r2SCAN+rVV10 predicts that GaAsSeS$_3$ in P1 has a rms displacement along one axis at 0 K (Ga) of 0.046 Å, a rms displacement along one axis at 0 K (As) of 0.041 Å, a rms displacement along one axis at 0 K (Se) of 0.048 Å and a rms displacement along one axis at 0 K (S) of 0.057 Å. r²SCAN predicts that PtSi$_3$P$_2$ in P1 has a rms displacement along one axis at 0 K (Pt) of 0.027 Å, a rms displacement along one axis at 0 K (Si) of 0.045 Å and a rms displacement along one axis at 0 K (P) of 0.044 Å.